Simulation summary

Formula, Symmetry, System, Theory, Remark, Result
Ti-alloyed polar Pca2₁ ZrO2 with Ti on 9.38% of cation sites, -, "mechanically free, single Zr29Ti3O64 SQS, monodomain, long axis as 1, polarization as 3, sign of P taken from the fluorite reference", DFT-LDA, not checked against measurements, piezoelectric stress coefficient e33 -2.51 C/m²; piezoelectric stress coefficient e31 -2.70 C/m²; piezoelectric stress coefficient e32 -2.50 C/m²; piezoelectric stress coefficient e15 -0.46 C/m²; piezoelectric stress coefficient e24 0.77 C/m²
an O dangling bond (backed by one Si) near the interface of SiO2 on Si(001), -, "3.8 Å into the amorphous SiO2 from interface 1, total charge 0, reaction: O-H → bare O + H on a nearby anion", DFT (r2SCAN), one path at one site in one model; a route with other bond changes is lower; only H's modes are counted; not checked against measurements, "ΔZPE of the forward barrier for H -0.101 eV; ΔZPE of the forward barrier for D -0.071 eV; zero-point correction to the reverse barrier with hydrogen -0.120 eV; ZPE correction to the reverse activation energy (D) -0.085 eV; zero-point vibrational energy (ZPVE) correction to the energy of reaction, with H 0.020 eV; ZPE correction to the reaction energy (D) 0.014 eV"
ordered Sc0.125Al0.875N, Cm, "substitutional Mo on the Sc site (Mo_Sc), chemically ordered alloy", DD-RSH-CAM, less sure for a partly filled d or f shell; a charge may not be stable, trap level Et − Ev (−1/−2) 5.72 eV; trap depth Ec − Et (−1/−2) 0.29 eV
Co, Fm-3m, "isolated 0.73 nm thick (110) slab, [1-10] transport, 6 ML slab, 300 K", RPBE on rescaled PBEsol geometries, not checked against measurements, ballistic conductance per width G/W at -0.2 eV relative to the Fermi level 13.4 G₀/nm; ballistic conductance per width G/W at -0.1 eV relative to the Fermi level 13.1 G₀/nm; ballistic conductance per width G/W at +0.1 eV relative to the Fermi level 12.0 G₀/nm; ballistic conductance per width G/W at +0.2 eV relative to the Fermi level 12.8 G₀/nm
reaction of SiHCl3 with SiH4 to form SiH3SiCl3 and H2 in the gas phase, -, -, ωB97M-V//ωB97X-D3(BJ), not checked against measurements, enthalpy of the singlet transition state relative to the separated reactants at 298 K 293.7 kJ mol⁻¹
Mo3Al(110) surface, Pm-3n, outer planes as cut: Mo2/Mo2/Al2/Mo2 at depths of 0.0/0.9/1.8/2.6 Å, rev-vdW-DF2, not checked against measurements, work function φ 4.7 eV
gas-phase dissociation Al(OEt)⁺ → Al + OEt⁺ (rearranged), -, -, ωB97M-V//ωB97X-D3(BJ), not checked against measurements, 0 K dissociation energy 2.58 eV
the reactant complex of the gas-phase reaction Si(CH3)3(N(CH3)2) + cyclo[OSiH2OSiH2OSiH2] → Si(CH3)3(OSiH2OSiH2OSiH2N(CH3)2), -, singlet; second reactant: a molecular model of a siloxane ring of three Si; surface modeled: silica, PBE0-D3(BJ)//ωB97X-D3(BJ), not checked against measurements, enthalpy at 298 K with respect to the infinitely separated reactants -22.5 kJ mol⁻¹
bare a-Al2O3, -, "C atom (in C2H6Al; bonded to 3 H and Al, and to Al of the surface) of reacted AlMe2Cl (split into C2H6Al (on Al and O) and Cl (on Al)), coverage 0.90 × 10¹⁴ cm⁻²", PBEsol ΔSCF on r2SCAN+rVV10 geometries, "not checked against measurements; one small patch, and a learned potential made the glass; other products may be lower", C 1s binding energy shift relative to C bonded to 3 H and Al in gas-phase AlMe2Cl 0.57 eV
ScF3(100) (6-fold coordinated site), -, "reaction Sc* + 3 F* + 3 Sn(acac)2(g) → Sc vacancy + Sc(acac)3(g) + 3 SnF(acac)(g) at a top Sc atom (originally bonded to 6 F), surface area of 1.62 nm² per cell", RPBE//r2SCAN+rVV10, r2SCAN+rVV10 missed its lab check on which materials etch; includes a rearrangement of the surface; the vacancy's form may be peculiar to r2SCAN+rVV10, "overall reaction energy, normalized per atom removed 2.11 eV"
amorphous phase of In-Ga-Zn-O with 2:2:1 cation stoichiometry, -, "In atom (bonded to 6 O; 2.65 Å from the defect) at interstitial H (charge +1; as a hydroxyl; nearest metals Zn at 2.4 Å, In at 2.6 Å, In at 2.7 Å, Zn at 2.8 Å and Ga at 2.9 Å)", DFT (r2SCAN), "not checked against measurements; a learned potential made the glass; without the cell's charged background, about 0.2 eV higher per unit of positive charge; with the core hole its sign may differ", initial-state In 1s binding energy relative to the average for indium in the defect-free film -0.02 eV; initial-state In 1s core-level shift (CLS) from the same atom's binding energy in the pristine structure -0.21 eV
interstitial O2 molecule in amorphous In-Ga-Zn oxide (In:Ga:Zn = 2:1:3), -, "next to a void, where at charge 0 it settles as triplet-state O2, both O atoms lacking metal bonds, Fermi level at the bottom of the conduction band, O2 gas as the reference state", HISS, "a learned potential made the glass; not checked against measurements, and a related check on crystals missed; without dispersion; one site in one model", formation energy in charge state 0 0.67 eV; formation energy in charge state -1 -0.01 eV; formation energy in charge state -2 -1.06 eV
atomic F adsorbed on Al-terminated θ-CuAl2(001) precovered with 10.9 F per nm², -, in-plane cell area 1.46 nm², optB88-vdW//rev-vdW-DF2, the same calculation in rev-vdW-DF2 missed its lab check on clean surfaces; the surface itself rearranges; the layer has a lower arrangement that the search missed; the search may have missed a lower arrangement of the layer; may include a further rebuilding of the surface, adsorbate binding energy (negative = attractive) -6.44 eV; ΔE_ads relative to the clean surface (positive = weaker adsorption) -0.77 eV
the reaction RuF2* + H* → RuF* + HF* on Ru(0001), -, -, harmonic transition-state theory on optB88-vdW//rev-vdW-DF2, "the same calculation in rev-vdW-DF2 missed its lab check on barriers; a lower path, on which other bonds change too, may exist", base-10 logarithm of the per-site forward rate constant in s⁻¹ at 200 °C and unit coverages 2.3; base-10 logarithm of the per-site forward rate constant in s⁻¹ at 300 °C and unit coverages 4.4; base-10 logarithm of the per-site forward rate constant in s⁻¹ at 400 °C and unit coverages 5.8
"dissociative electron ionisation of isolated AgCl(C2H4) (products: AgCl, C2H4⁺, 2 e⁻)", -, -, B2GP-PLYP-D3(BJ)//ωB97X-D3(BJ), not checked against measurements, 0 K thermochemical threshold energy 11.47 eV
α-cristobalite SiO2(101) with 4.9 single silanols per nm², -, "reaction O-Hf(NEtMe)3* + HCOOH → O-Hf(NEtMe)2(O2CH)* + HNEtMe (co-reactant's ligand exchange; following O-H* + Hf(NEtMe)4 → O-Hf(NEtMe)3* + HNEtMe; the grafted Hf is bonded to one O and one OH of the surface), 1.63 nm² cell", RPBE//r2SCAN+rVV10, not checked against measurements, "ΔE_ads before reaction (negative if bound) 0.07 eV; reaction energy from separated reactants to separated products, best site found -1.35 eV"
bare W(110), -, "reaction Hf(OtBu)4 → Hf(OtBu)3* + OtBu* (Hf(OtBu)4 = tetrakis(tert-butoxo)hafnium) at a full inhibitor layer of butylphosphonic acid (bound by BuPO3H2 → PC4H10O3* + ½ H2; 5.4 per nm²), 1.48 nm² cell, gas at 10 Pa", transition-state theory on r2SCAN+rVV10, "not checked against measurements; a structure isn't fully relaxed; a surface atom is drawn up, over an unknown barrier; from a constrained structure, not a true saddle; the top may be a constrained point on the way into the layer; with estimated vibrations", "log10 of the prefactor of the reaction from the adsorbed state in s⁻¹ at 250 °C 9.7; log10 of the first-order rate constant for reaction of the adsorbed species, in s⁻¹, at 250 °C -83.1"
gaseous tris(acetylacetonato)iridium (Ir(acac)3), -, "O atom (bonded to C and Ir; one of 6 alike), molecule in isolation", HSE06 ΔSCF on r2SCAN+rVV10 geometries, "its lab check passed, but lacked some of these elements", binding energy Eb of the oxygen 1s level with respect to the vacuum level on a scale anchored to one measured peak 536.92 eV; O 1s BE shift from O with 2 bonded H neighbors in H2O vapor -2.98 eV
HfCo6Ge6, P6/mmm, r2SCAN lattice parameters and atomic positions, HSE06 + Boltzmann transport with a constant mean free path, not checked against measurements, "three-axis average of the transverse orbital MR at a field-mean free path product of 100 T nm 1.8 %; three-axis average of the transverse orbital MR at a field-mean free path product of 1000 T nm 44 %; orbital contribution to the longitudinal magnetoresistance at Bλ = 100 T nm, averaged over x, y and z 0.61 %; orbital contribution to the longitudinal magnetoresistance at Bλ = 1000 T nm, averaged over x, y and z 14 %"
clean RuAl(110), -, "C atom (bonded to O and Mo; one of 3 alike) of intact adsorbed Mo(CO)6, coverage 1.00 × 10¹⁴ cm⁻²", r2SCAN ΔSCF on r2SCAN+rVV10 geometries, "its lab check passed, but had no case like this; at best metastable, as a reacted form is lower", "C 1s BE (vs. EF, one-point calibration to experiment) 285.90 eV"
the gas-phase dissociation HO2⁻ → OH + O⁻, -, parent molecule: hydroperoxyl radical, ωB97M-V//ωB97X-D3(BJ), not checked against measurements, 0 K dissociation energy 2.32 eV
the gas-phase dissociative ionization e⁻ + TaO(NH2)3 → TaO(NH2)2 + NH2⁺ + 2 e⁻, -, -, PBE0-D3(BJ)//ωB97X-D3(BJ), not checked against measurements, 0 K thermochemical threshold energy 15.45 eV
"threefold-coordinated Ge atom with one dangling bond and three Ge neighbours, near the interface between GeO2 and Ge(001) (model no. 2)", -, "2.3 Å deep in Ge, measured from interface 1", hybrid DFT (HSE06), one site in one model; one charge is only metastable; this method failed its lab check on Si and SiC, (0/-1) charge transition level above the VBM of amorphous GeO2 3.22 eV; CTL (0/-1) depth below the a-GeO2 CBM 1.97 eV
oxidative attack of ClO⁻ on the Si–Si bond of the SiH(SiH3)2–SiH3 cluster model of Si in water, -, "3 addl. explicit H2O, 1 M etchant, alt. path (not lowest found), stepwise oxidation", r2SCAN-D4/SMD//B3LYP-D4, this method missed its lab check; the vibrations don't confirm a saddle, activation free energy at 25 °C (largest rise from the reactants or any earlier minimum) 47.4 kJ mol⁻¹
SnO2 (amorphous), -, "reaction Sn-O + HF → Sn-F + H-O of one molecule with one Sn-O bond, attack on Sn bonded to 6 O, cleaving one typical 2.05 Å bond to O that links 3 Sn, at 102° and 130° to that bond", r2SCAN+rVV10, a learned potential made the glass; the molecule falls apart with no barrier; the attacked bond doesn't fully break, theoretical Γ-point band gap of the product supercell 1.17 eV
the gas-phase dissociation Si(OMe)3(OiPr) → Si(OMe)3 + OiPr, -, -, B2GP-PLYP-D3(BJ)//ωB97X-D3(BJ), not checked against measurements, D_0 5.42 eV
amorphous phase of In-Ga-Zn-O with 3:1:1 cation stoichiometry, -, "In atom (bonded to 5 O; 3.47 Å from the defect) at interstitial H (charge -1; as H on metal; nearest metals Zn at 1.7 Å, In at 1.9 Å, Zn at 2.3 Å, In at 2.7 Å and In at 3.3 Å)", DFT (r2SCAN), "not checked against measurements; a learned potential made the glass; usually not the lowest form at this charge; includes a lasting rearrangement of the glass; without the cell's charged background, about 0.2 eV higher per unit of positive charge; with the core hole its sign may differ", initial-state In 1s binding energy relative to the average for indium in the defect-free film -0.28 eV; initial-state In 1s core-level shift (CLS) from the same atom's binding energy in the pristine structure 0.03 eV
gaseous Mo(NtBu)Me2, -, name: (tert-butylimido)dimethylmolybdenum, ωB97M-V//ωB97X-D3(BJ), not checked against measurements; a ground state's spin is unsure, EA_ad 0.81 eV; E(neutral) − E(anion) at the anion's equilibrium geometry 0.78 eV
fragmentation of an isolated MoCl2(CO)3 molecule into MoCl2(CO)2⁻ and CO upon electron attachment, -, -, B2GP-PLYP-D3(BJ)//ωB97X-D3(BJ), not checked against measurements; a ground state's spin is unsure, 0 K thermochemical threshold energy -1.94 eV
the reaction Hf(N(CH3)2)2* + H* → Hf(N(CH3)2)* + HN(CH3)2* on Si-terminated HfSi(210) (axes b < c < a), -, -, rev-vdW-DF2, this method missed its lab check; a lower minimum lies just before the saddle; no saddle was found on the path, E_max(proposed path) − ΣE(separately adsorbed reactants) 1.21 eV
monoclinic ZrO2, P21/c, "vacancy on the Zr sublattice (V_Zr), charge -1, spin 1/2, about C1 symmetry, nucleus: O with 1 O at 1.31 Å and 2 Zr at 2.20 to 2.39 Å, 1.31 Å from the atom with the most spin", DD-PBE0 on HSE06 geometries, the state is in doubt, isotropic hyperfine parameter a for ¹⁷O -29.6 MHz; anisotropic part b of the ¹⁷O hyperfine interaction (A∥ = a_iso + 2b) -57.8 MHz; nuclear quadrupole coupling constant of ¹⁷O -13.7 MHz; atomic spin population (Voronoi partitioning) 0.326 electrons
gas-phase dissociation Htriaz → CH3CHNNNHCH(CH3)2 + CH3, -, "parent molecule: 1,3-diisopropyltriazene", r2SCAN-D4//ωB97X-D3(BJ), not checked against measurements, D_0 2.59 eV